DFT results

Within PET-OMat-S (machine-learned potential), RbErS2 (rubidium erbium sulfide) [P6_3/mmc] is found to have a VRH shear modulus G of 26.54 GPa, a Hill Young's modulus E_H of 65.94 GPa, a c11 of 83.24 GPa, a c12 of 25.93 GPa, a c13 of 22.03 GPa and a c33 of 78.14 GPa.
Br1 C1 N1 [P4/nmm] (at a pressure of 1.5 GPa) was studied in HSE06+D3, where its theoretical minimum direct band gap equals 6.821 eV.
Fr3CuAg2As2 (francium copper silver arsenide) [C2/m] was studied in PET-MAD-S 1.6 (machine-learned potential) (remark: without LO-TO splitting), where its ω_max(Γ) equals 254 cm^-1.
Ag2 Ge1 Se8 Si1 Sn2 [C2] (-3% (010) biaxial strain) was studied in r2SCAN, where its theoretical VBM–CBM gap equals 0.0 eV.
Within DD-r2SCANH, LiBSe2 [I-42d] is found to have a strong-absorption edge at α = 10 × 10⁴ cm⁻¹ of 5.028 eV, a reflectance R at λ = 589 nm of 17.45 %, a n at 589 nm of 2.435, an imaginary part of the refractive index at 589 nm of 0.000, a n at 193 nm of 3.105 and an imaginary part of the refractive index at 193 nm of 1.576.
the Fe-Rh-Pd-Ni compound Fe3Rh2PdNi6 [Pmm2] was studied in r2SCAN, where its DOS near E_F (about ±0.4 eV) equals 0.600 states/eV per atom, its spin polarization P close to the Fermi level equals -39.65 % and its maximum atom-resolved spin moment equals 3.232 Bohr magnetons.
Within PBEsol, thoreaulite (Ta2SnO6) (uniaxial strain ∥ [010]: -2%) is found to have a theoretical minimum direct band gap of 2.152 eV.
Within optPBE-vdW, Mg2CdZnO4 (magnesium cadmium zinc oxide) [P3m1] (+2.4% biaxial strain parallel to (0001), zero out-of-plane strain) is found to have a hole conductivity effective mass (directional harmonic mean) of 0.999 mₑ, a ΔE vs. the undeformed cell of 10.59 meV per atom and a mean in-plane stress (negative in compression) of 5.247 GPa.
Within HSE06, the Nb-Pt compound NbPt3 [Pm-3m] (uniaxial strain ∥ [001]: -0.75%) is found to have a DOS near E_F (about ±0.2 eV) of 1.085 states/eV per atom and a Fermi-surface average of v_F of 3.089 10⁵ m/s.
InGa5N3As3 [Pmm2] was studied in PBEsol, where its incompressibility equals 98 GPa.
V2TiZr2N5 [R3m] was studied in PBEsol, where its average volume per atom equals 10 Å³/atom.
Cl4 La3 Nd1 Te4 [Pmm2] was studied in PBEsol, where its average volume per atom equals 27 Å³/atom.
PdCo6 [C2/m] was studied in PET-OMat-S (machine-learned potential), where its VRH shear modulus G equals 84.06 GPa, its Hill Young's modulus E_H equals 216.6 GPa, its Poisson's ratio (Voigt–Reuss–Hill average) equals 0.288, its longitudinal sound velocity v_l (polycrystalline) equals 5.476 km s⁻¹, its v_t (polycrystal) equals 2.987 km s⁻¹ and its Debye temperature from elastic wave velocities equals 438.4 K.
Sc5Fe4Pd [P4/mmm] was studied in MACE-MPA-0 (machine-learned potential) (remark: doubtful: it relaxed to a cell whose proportions differ from the given one's by over 8%), where its c44 equals 37.05 GPa, its Poisson's ratio (Voigt–Reuss–Hill average) equals 0.334, its longitudinal sound velocity v_l (polycrystalline) equals 5.328 km s⁻¹, its v_t (polycrystal) equals 2.660 km s⁻¹ and its Debye temperature from elastic wave velocities equals 352.5 K.
Within LDA, Fe2CoCuB4 (iron cobalt copper boride) [Imm2] is found to have a DOS near E_F (about ±0.2 eV) of 0.514 states/eV per atom, a spin polarization P close to the Fermi level of -42.38 % and a maximum atom-resolved spin moment of 0.961 Bohr magnetons.
Within GLLB-SC, AlCl3 (aluminum chloride) [P2_1/c] (at a pressure of 8 GPa) is found to have a theoretical VBM–CBM gap of 7.0 eV.